Mo₄Ni₄O₁₉ (space group P1) | r2SCAN+U | elastic constant (C45): 1.7 GPa | elastic constant (C46): 3.4 GPa | elastic constant (C56): 3.1 GPa
CuS2 (space group Pa-3) | DFT (r2SCAN) | elastic constant (C11): 120 GPa | elastic constant (C12): 70.0 GPa | elastic constant (C44): 47.8 GPa
Ga₄Ti₂Tm (space group I4/mmm) | DFT (r2SCAN) | elastic constant (C11): 198 GPa | elastic constant (C12): 85.2 GPa | elastic constant (C13): 52.9 GPa | elastic constant (C33): 174 GPa | elastic constant (C44): 52.5 GPa | elastic constant (C66): 103 GPa
antiperovskite Pr3AlC (space group Pm-3m) | DFT (r2SCAN) | elastic constant (C11): 127 GPa | elastic constant (C12): 33.2 GPa | elastic constant (C44): 43.6 GPa
Nb₄Ni₄P₄Ta (space group I4/m) | DFT (r2SCAN) | elastic constant (C11): 371 GPa | elastic constant (C12): 155 GPa | elastic constant (C13): 160 GPa | elastic constant (C33): 384 GPa | elastic constant (C44): 137 GPa | elastic constant (C66): 120 GPa
GaGe₃Y₄ (space group Pmm2) | DFT (r2SCAN) | elastic constant (C11): 160 GPa | elastic constant (C12): 61.8 GPa | elastic constant (C13): 23.2 GPa | elastic constant (C22): 155 GPa | elastic constant (C23): 38.4 GPa | elastic constant (C33): 184 GPa
C₂MoY (space group Pnma) | DFT (r2SCAN) | elastic constant (C11): 361 GPa | elastic constant (C12): 138 GPa | elastic constant (C13): 133 GPa | elastic constant (C22): 295 GPa | elastic constant (C23): 148 GPa | elastic constant (C33): 355 GPa
Mg2ZnRuO6 (space group R3) | DFT (r2SCAN) | elastic constant (C11): 247 GPa | elastic constant (C12): 127 GPa | elastic constant (C13): 82.6 GPa | elastic constant (C33): 225 GPa | elastic constant (C44): 45.6 GPa | elastic constant (C14): 26.9 GPa